Simulation summary

Task: estimate the PET-MAD-S 1.6 (machine-learned potential) result for monoclinic SrZnSn2(010) surface (P21/m, No. 11) (film thickness 9.0 Å).
Answer: specific surface energy 0.60 J/m^2

Task: estimate the PET-MAD-S 1.6 (machine-learned potential) result for rhombohedral BeZn4S5(11-20) surface (R3m, No. 160) (film thickness 7.4 Å).
Answer: specific surface energy 0.50 J/m^2

Task: estimate the DFT (PBEsol) result for orthorhombic ScNbPt2Sn2(100) surface (Pmn21, No. 31) (film thickness 8.8 Å).
Answer: specific surface energy 1.82 J/m^2

Task: estimate the HSE06 hybrid DFT result for the (001) surface of Ir2Ni (Pnma) (3.9 Å film) (remark: doubtful: it includes the strain energy of another functional's geometry).
Answer: specific surface energy 1.90 J/m^2

Q: What does HISS give for the (100) surface of KHSe3 (P-1) (12.6 Å film) (remark: doubtful: it includes the strain energy of another functional's geometry)?
A: The specific surface energy is 0.10 J/m^2.

Task: estimate the MACE-MPA-0 (machine-learned potential) result for orthorhombic Hf2CrN3(001) surface (Immm, No. 71) (film thickness 9.2 Å).
Answer: specific surface energy 2.30 J/m^2

Task: estimate the DFT (PBEsol) result for orthorhombic CdTe(010) surface (Pbca, No. 61) (film thickness 9.2 Å).
Answer: specific surface energy 0.18 J/m^2

Task: estimate the PET-OMat-S (machine-learned potential) result for orthorhombic GeSiO4(010) surface (Cmmm, No. 65) (film thickness 12.3 Å).
Answer: specific surface energy 0.89 J/m^2

Q: What does DFT (PBEsol) give for the (010) surface of La3Co2Ga3 (C2/m) (10.9 Å film)?
A: The specific surface energy is 1.40 J/m^2.

Q: What does r2SCAN meta-GGA give for the (010) surface of Bi3InSe6 (P21/m) (6.2 Å film) (remark: doubtful: it includes the strain energy of another functional's geometry)?
A: The specific surface energy is 0.27 J/m^2.

Task: estimate the PET-OMat-S (machine-learned potential) result for monoclinic Co2SnGe(001) surface (P21/c, No. 14) (film thickness 5.4 Å).
Answer: specific surface energy 1.23 J/m^2

Task: estimate the HSE06 hybrid DFT result for tetragonal SrMnPdAs2(100) surface (I-4m2, No. 119) (film thickness 6.2 Å) (remark: doubtful: it includes the strain energy of another functional's geometry).
Answer: specific surface energy 1.17 J/m^2

Task: estimate the PET-MAD-S 1.6 (machine-learned potential) result for the (311) surface of Po (Pm-3m) (6.0 Å film).
Answer: specific surface energy 0.32 J/m^2

Task: estimate the HSE12 result for triclinic CsGeTaS5(010) surface (P-1, No. 2) (film thickness 13.2 Å) (remark: doubtful: it includes the strain energy of another functional's geometry).
Answer: specific surface energy 0.19 J/m^2

Q: What does r2SCAN+SOC give for tetragonal CaMgYZn(110) surface (P4mm, No. 99) (film thickness 10.1 Å) (remark: doubtful: it includes the strain energy of another functional's geometry)?
A: The specific surface energy is 0.83 J/m^2.

Task: estimate the r2SCAN meta-GGA result for tetragonal PuCu2Si2(100) surface (I4/mmm, No. 139) (film thickness 3.9 Å) (remark: not the ground state).
Answer: specific surface energy 1.64 J/m^2

Q: What does HSE06 hybrid DFT give for rhombohedral ScPt2Zn2Ga2(0001) surface (R-3m, No. 166) (film thickness 20.7 Å) (remark: doubtful: it includes the strain energy of another functional's geometry)?
A: The specific surface energy is 1.29 J/m^2.

Q: What does PET-OMAD-S (machine-learned potential) give for the (100) surface of Ga5NP4 (Imm2) (5.6 Å film)?
A: The specific surface energy is 0.90 J/m^2.

Q: What does PET-OMAD-S (machine-learned potential) give for orthorhombic Nb8Pd(001) surface (Fmmm, No. 69) (film thickness 13.7 Å)?
A: The specific surface energy is 2.39 J/m^2.

Q: What does PET-OMat-S (machine-learned potential) give for monoclinic Ir3Cu4Al3(100) surface (P2/m, No. 10) (film thickness 16.9 Å)?
A: The specific surface energy is 1.74 J/m^2.

Task: estimate the DFT (PBEsol) result for orthorhombic Ti2NbIn(001) surface (Cmcm, No. 63) (film thickness 9.4 Å).
Answer: specific surface energy 1.97 J/m^2

Q: What does DFT (PBEsol) give for trigonal TiNb3C2P2(11-20) surface (P3m1, No. 156) (film thickness 8.1 Å)?
A: The specific surface energy is 2.83 J/m^2.

Task: estimate the optB88-vdW result for tetragonal LaZr2Ir2(100) surface (I4/mmm, No. 139) (film thickness 9.0 Å) (remark: doubtful: it includes the strain energy of another functional's geometry).
Answer: specific surface energy 1.75 J/m^2

Q: What does HSE06 hybrid DFT give for the (11-20) surface of InGa4AsSb4 (R3m) (4.3 Å film) (remark: doubtful: it includes the strain energy of another functional's geometry)?
A: The specific surface energy is 0.37 J/m^2.